First-principles data

BEEF-vdW predicts that a nitrogen-for-carbon substitution in Hf2CSb (space group R-3m, rhombohedral) (1 in 7) has a density of states N(E) averaged over approximately E_F ± 0.4 eV of 0.544 states/eV per atom.

GGA-PBEsol predicts that the (10-10) surface of Zr2Pd4ZnAl (space group P-3m1) (7.4 Å film) has a surface energy γ of 2.16 J m⁻².